{"compound": "orthorhombic WRuCoAl", "space_group": "Pmmm, #47", "method": "DFT (PBEsol)", "remark": "doubtful", "magnetocrystalline anisotropy per atom (positive favours an easy axis over an easy plane) [meV/atom]": 0.343, "MCA energy density (+ easy axis, − easy plane) [MJ/m³]": 4.111}